First-principles data

Crystal  Space group  Case  Theory  Formation enthalpy [eV]
Cd3S2Te  P63mc  V_S^{0} center (site 2 of 2), vs. pure elements, 48 atoms/cell  DFT-r2SCAN  3.1